crystal; symmetry; system; theory; minimum distance between the two iridium atoms [Å]
Cu7IrAl8O16; C2/m; close pair; r²SCAN; 2.440